Relaxed structures from a DFT study of the etch step *Zn + *OH + HF(g) + H2O(g) → *Zn-F + H2O(g) + H2O(g) (HF turning OH into H2O, with H2O as the proton's relay) on hydroxylated wurtzite ZnO(10-10), with 3.0 terminal OH, 3.0 bridging OH and 3.0 H2O per nm²

They can include metastable forms, forms that only their symmetry keeps from distorting, and reference structures, such as a clean host or a free molecule. Many lattices were held, and may come from another functional. Learned potentials proposed many of the starting structures, and made any amorphous part.

A slab (1 F, 31 H, 79 O and 64 Zn atoms), relaxed in r2SCAN+rVV10 with the first 88 atoms held:
175
Lattice="12.9027 0 0 0 10.3924 0 0 0 30" pbc="T T F"
H 1.854 4.167 6.003
H 8.318 4.17 6.008
H 1.847 9.373 6
H 8.319 9.37 6.008
H 6.069 4.037 6.57
H 12.515 4.037 6.569
H 6.075 9.238 6.571
H 12.517 9.236 6.568
O 1.286 4.003 6.761
O 5.088 4.026 6.765
O 7.744 4.007 6.762
O 11.533 4.026 6.764
O 1.282 9.206 6.76
O 5.092 9.226 6.764
O 7.747 9.205 6.763
O 11.533 9.224 6.76
H 4.942 3.122 7.176
H 11.389 3.121 7.174
H 4.946 8.321 7.171
H 11.388 8.32 7.169
H 1.544 2.453 7.562
H 7.999 2.456 7.565
H 1.546 7.647 7.561
H 8.002 7.651 7.565
O 4.84 1.925 8.349
O 11.291 1.925 8.347
Zn 1.596 5.087 8.326
Zn 8.048 5.091 8.327
O 4.841 7.121 8.347
O 11.292 7.121 8.347
Zn 1.595 10.286 8.326
Zn 8.048 10.287 8.33
Zn 4.858 0.016 8.387
Zn 11.307 0.016 8.384
O 1.598 1.899 8.387
O 8.049 1.902 8.389
Zn 4.857 5.212 8.388
Zn 11.308 5.212 8.388
O 1.599 7.095 8.386
O 8.051 7.097 8.39
Zn 3.285 2.573 9.286
Zn 6.37 2.577 9.334
Zn 9.738 2.574 9.289
Zn 12.822 2.575 9.333
O 3.223 4.545 9.29
O 9.675 4.546 9.292
Zn 3.287 7.769 9.285
Zn 6.372 7.772 9.333
Zn 9.739 7.77 9.288
Zn 12.823 7.772 9.332
O 3.223 9.742 9.289
O 9.676 9.742 9.292
O 0.008 4.541 9.365
O 6.46 4.542 9.366
O 0.007 9.737 9.365
O 6.46 9.737 9.367
O 3.217 1.942 11.145
O 9.669 1.943 11.146
O 3.217 7.139 11.144
O 9.669 7.139 11.147
O 0 1.941 11.18
O 6.451 1.942 11.181
Zn 0.002 5.164 11.217
Zn 3.221 5.161 11.169
Zn 6.453 5.164 11.218
Zn 9.673 5.161 11.171
O 0 7.138 11.18
O 6.451 7.138 11.181
Zn 0.001 10.359 11.217
Zn 3.221 10.357 11.169
Zn 6.452 10.36 11.218
Zn 9.673 10.357 11.171
Zn 1.617 2.58 12.08
Zn 4.825 2.575 12.082
Zn 8.068 2.58 12.08
Zn 11.278 2.576 12.082
O 1.624 4.546 12.136
O 4.824 4.545 12.131
O 8.075 4.546 12.136
O 11.277 4.545 12.132
Zn 1.617 7.776 12.079
Zn 4.826 7.771 12.081
Zn 8.068 7.777 12.08
Zn 11.279 7.772 12.082
O 1.623 9.742 12.136
O 4.824 9.74 12.131
O 8.075 9.743 12.136
O 11.276 9.74 12.132
O 1.596 1.961 13.955
O 4.844 1.959 13.959
O 8.05 1.961 13.955
O 11.294 1.957 13.96
Zn 1.609 5.186 13.994
Zn 4.846 5.178 13.988
Zn 8.06 5.185 13.994
Zn 11.296 5.179 13.989
O 1.598 7.157 13.957
O 4.851 7.152 13.954
O 8.054 7.155 13.954
O 11.297 7.153 13.961
Zn 1.604 10.382 13.993
Zn 4.846 10.378 13.987
Zn 8.059 10.382 13.993
Zn 11.293 10.375 13.989
Zn 3.217 2.577 14.883
Zn 6.45 2.572 14.927
Zn 9.667 2.577 14.889
Zn 12.898 2.574 14.926
O 0.005 4.555 14.942
O 3.223 4.552 14.912
O 6.455 4.552 14.937
O 9.675 4.552 14.912
Zn 3.226 7.777 14.868
Zn 6.456 7.77 14.922
Zn 9.67 7.772 14.889
Zn 12.9 7.767 14.932
O 0.003 9.747 14.941
O 9.673 9.747 14.91
O 3.223 9.751 14.909
O 6.455 9.751 14.938
O 9.667 1.947 16.736
O 3.218 1.955 16.733
O 3.233 7.149 16.718
O 9.669 7.147 16.737
O 0.001 1.955 16.806
O 6.454 1.958 16.807
Zn 3.31 5.183 16.761
Zn 6.392 5.175 16.801
Zn 9.758 5.179 16.763
Zn 12.828 5.171 16.808
O 0.001 7.146 16.819
O 6.457 7.15 16.798
Zn 3.313 10.381 16.759
Zn 6.393 10.376 16.803
Zn 9.76 10.373 16.761
Zn 12.836 10.373 16.805
Zn 4.821 2.621 17.723
Zn 11.268 2.613 17.727
O 1.625 4.502 17.714
O 8.076 4.503 17.709
Zn 1.639 7.707 17.726
Zn 4.83 7.819 17.71
Zn 11.267 7.811 17.743
O 1.63 9.703 17.707
O 8.078 9.7 17.71
Zn 1.628 2.484 17.778
Zn 8.082 2.498 17.783
O 4.838 4.534 17.757
O 11.284 4.522 17.757
Zn 8.08 7.694 17.779
O 4.84 9.728 17.753
O 11.289 9.722 17.754
H 1.678 5.025 18.546
H 8.122 5.069 18.531
H 1.683 10.256 18.537
H 8.131 10.263 18.533
H 4.744 0.526 18.929
H 11.19 0.513 18.927
H 4.746 5.714 18.906
H 11.171 5.716 18.948
O 1.947 1.397 19.338
O 4.596 1.431 19.34
O 8.389 1.4 19.34
O 11.045 1.42 19.34
F 1.971 6.646 19.29
O 4.613 6.621 19.329
O 8.354 6.585 19.335
O 11.007 6.623 19.344
H 3.611 1.439 19.535
H 10.062 1.431 19.538
H 3.642 6.643 19.527
H 10.023 6.624 19.533
H 1.382 1.551 20.101
H 7.821 1.559 20.1
H 7.78 6.745 20.09
